Simulation summary

r²SCAN run on Sr3Ga2As4 [C2/m], Zn substituting for Ga, 1 in 6 finished: substitution energy = 0.31 eV
r²SCAN run on Ni₂LaMgP₂ [No. 164] finished: volume = 16.0 Å³/atom
r²SCAN run on strontium metavanadate [No. 15], (001) face, film 8.4 angstroms in thickness finished: electron affinity = 3.80 eV
r2SCAN+rVV10 run on In₅P₃S₃ [No. 6], substitutional Pb on the In site (PbIn) (next to 1 P and 3 S), 1 in every 15 substituted finished: net spin moment of the cell = 0.900 μB, largest spin moment on one atom = 0.175 μB
AM05 run on MoMgN₂ [No. 194], substitutional Cr on the Mg site (CrMg), 1 in every 8 substituted (remark: doubtful: it includes the strain energy of another functional's geometry) finished: substitution energy = 2.58 eV
vdW-DF-cx run on In₂AuCa [No. 63], (001) face, film 11.3 angstroms in thickness (remark: doubtful: it includes the strain energy of another functional's geometry) finished: surface energy = 1.17 J/m2
r2SCAN+rVV10 run on CuNi₅ [No. 123], (110) face, film 3.5 angstroms in thickness finished: density of states within about 0.2 eV of the Fermi level = 1.189 states/eV per atom, largest spin moment on one atom = 0.855 μB
PBEsol run on Sn₂ZnAg₆ [No. 71], (110) face, film 8.5 angstroms in thickness finished: surface energy = 0.54 J/m2
r2SCAN+rVV10 run on Sn₂CdPbS₄ [No. 6], neutral Sn-site vacancy (VSn) (3-fold site), calculated in a cell of 32 atoms finished: mean outward shift of the defect site's first shell of neighbours = 0.001 Å, largest shift of a host atom = 0.368 Å
PBEsol run on AlPdGd, (10-10) slab, thickness: approx. 12 Å finished: net moment = 2.39 μB/atom
r2SCAN+SOC run on GaZnIr [No. 189] finished: density of states within about 0.4 eV of the Fermi level = 0.363 states/eV per atom
r²SCAN run on Hf2Ti3Rh [R-3m], Ru substituting for Rh, 1 in 4 finished: lattice constant a = 5.554 Å, lattice constant c = 12.09 Å, mean distance from the doped site to its 6 nearest neighbours = 2.553 Å, change in volume per atom = -0.091 %
HSE06+D3 run on ZrHf₄S₈Te₂ [No. 12] finished: volume = 25.3 Å³/atom
HSE06 run on OsBaF₆ [No. 166] finished: volume = 15.1 Å³/atom
r2SCAN+D3(BJ)-ATM+SOC run on platinum monoboride [No. 139] finished: energy of formation = -0.17 eV/atom
rev-vdW-DF2 run on AlGaNAs [No. 31] finished: density of states within about 0.4 eV of the Fermi level = 0.053 states/eV per atom
LDA run on Ta₂MnF₁₂ [No. 2], ultrathin sheet, 2 monolayers finished: electron affinity = 4.61 eV
PBEsol run on Cd₃MgS₃Se [No. 156], (11-20) face, film 6.2 angstroms in thickness finished: surface energy = 0.44 J/m2
HSE06 run on Bi₄Ba₃Li₄ [No. 12], substitutional Sb on the Bi site (SbBi) (6-fold site), 1 in every 12 substituted finished: density of states within about 0.4 eV of the Fermi level = 0.109 states/eV per atom
HISS+SOC run on NiFr₂Cl₆ [No. 225], (110) face, film 14.5 angstroms in thickness finished: calculated smallest direct gap = 2.480 eV
r²SCAN run on CuPtSb [Cmce], (010) surface, 12.0 Å film finished: surface energy = 0.91 J/m2
vdW-DF run on Au₂Pt₂La [No. 71] finished: calculated band gap = 0.00 eV
r2SCANh run on alpha-mercury sulfide, substitutional Se on the Hg site (SeHg), 1 in every 12 substituted finished: calculated widest gap near the Fermi level = 1.839 eV, calculated gap between filled and empty levels = 1.839 eV; vs expt.: undoped HgS (α, P3121): band gap = 2.03 eV (direct)
PBEsol run on Cr₂GaKO₈ [No. 12], neutral native K interstitial (Kᵢ), calculated in a cell of 36 atoms (remark: doubtful: differences from other cells or methods may come from unequal k-meshes, smearings or other settings) finished: largest spin moment on one atom = 0.158 μB
HSE12s run on BaPdRhGe2 [I-4m2], Ag substituting for Pd, 1 in 5 finished: density of states within about 0.4 eV of the Fermi level = 0.515 states/eV per atom
MACE-MPA-0 (machine-learned potential) run on Sn3Si5 [I-42m], Bi substituting for Sn (site 2 of 2), 1 in 15 finished: substitution energy = 0.72 eV
PET-MAD-S 1.6 (machine-learned potential) run on Y3GeC [Pm-3m] finished: shear modulus (Hill average) = 58.96 GPa, Young's modulus (Hill average) = 143.8 GPa, elastic constant C11 = 183.5 GPa, elastic constant C12 = 36.39 GPa, elastic constant C44 = 50.84 GPa, Poisson's ratio (Hill average) = 0.219
AM05 run on Sc₅Si₃ [No. 193], substitutional Bi on the Sc site (BiSc) (8-fold site), x_Bi = 3.33% finished: density of states within about 0.4 eV of the Fermi level = 0.703 states/eV per atom
rev-vdW-DF2 run on Bi₆Se₄S₂Te₃ [No. 8] finished: calculated band gap = 0.70 eV
r²SCAN run on GaVHf [No. 139], substitutional Mn on the vanadium site (Mn_V), 1 in every 10 substituted finished: density of states within about 0.4 eV of the Fermi level = 0.766 states/eV per atom
vdW-DF-C09 run on Y5Si3 [I4/mcm], neutral N interstitial, 32-atom cell, Y-rich (remark: doubtful: it includes the strain energy of another functional's geometry) finished: defect formation energy = -3.62 eV
SCAN+rVV10 run on TiNi7 [Fm-3m], Hf substituting for Ti, 1 in 4 finished: density of states within about 0.4 eV of the Fermi level = 0.888 states/eV per atom, spin polarisation near the Fermi level = -63.12 %, net spin moment of the cell = 12.41 μB, largest spin moment on one atom = 0.992 μB